DFT results

We ran MACE-MPA-0 (machine-learned potential) on the P_N defect in Ca₄NSn₂ in #141 (1 of 4 replaced) and found that its substitution energy is 0.54 eV.